Calculated properties

DFT-PBEsol predicts that Mg2ZrIr3(132) surface (Cmmm) has an E_surf of 2.13 J m⁻². r2SCAN+rVV10 gives Cd2P3Cl (C2/c) a magnetic moment of 0.00 μB per atom. the study of a defect in HSE06 (with r2SCAN+rVV10's lattice and size correction) gives iodine on the selenium site in GaAlSe3 (Cc) a donor level below the CBM (HSE06) of 0.56 eV, a defect acceptor ionization energy EA − EV calculated with HSE06 of 1.97 eV and a HSE06 ionization energy of the deepest defect level, measured from the nearer band edge of 0.56 eV. r2SCAN+U predicts that the (100) surface of NbV3O8 (Cmmm) (on: cation) has a cation-site H2O adsorption energy of -1.06 eV, a cation-site NH3 adsorption energy of -1.32 eV and an adsorption energy difference (H2O minus NH3) at a metal or metalloid cation site of 0.26 eV. r2SCANh predicts that Na2CrF4 (P2_1/c) has a heat of formation of -2.95 eV atom⁻¹. r2SCAN+rVV10 predicts that Mg16Te15 (I-43m) (spin-restricted) has an average volume per atom of 33.0 Å^3/atom. DFT-r2SCAN gives MoCo(10-14) surface (R-3m) an E_surf of 2.85 J m⁻². DFT-r2SCAN gives MgNb15C8 (Cm) (spin-restricted) a heat of formation of -0.50 eV atom⁻¹. DFT-r2SCAN predicts that Ba2Pt5Ge3 (Ibam) has a ρ_calc of 11.62 g/cm³, an energy relative to competing phases of 39 meV/atom, a cohesive energy Ec of 5.18 eV atom⁻¹ and a D(EF) of 0.46 per eV per atom. DFT-r2SCAN predicts that an interstitial sulfur atom in MgZr2N3 (Pnma) has a change in the cell's net magnetic moment due to a single sulfur interstitial of 0.00 μ_B. DFT-r2SCAN predicts that MoSi (P2_13) has an average energy of a set of vacancies of 2.26 eV. r2SCAN+rVV10 gives Si2H2S3(201) surface (P-42_1c) an E_surf of 0.15 J m⁻². DFT-r2SCAN gives the (130) surface of CuPtSbS2 (Cmc21) an E_surf of 0.60 J m⁻². DFT-r2SCAN gives MnVSe3 (P2_1/m) an average volume per atom of 20.4 Å^3/atom. DFT-r2SCAN predicts that La5Si3 (C2/m) (remark: the magnetic order is undecided) has a site magnetic moment (max.) of 0.07 μ_B, a μ_0M_s of 0.03 T, a magnitude of the spin polarization at the Fermi level of 22 % and a magnetic energy difference ΔE = E_other − EFM (lowest-energy other order) of 1 meV per magnetic atom. r2SCAN+rVV10 gives Sr3Pb2Bi2Te2S6 (P-3m1) a ρ_calc of 5.98 g/cm³ and a cohesive energy Ec of 3.99 eV atom⁻¹.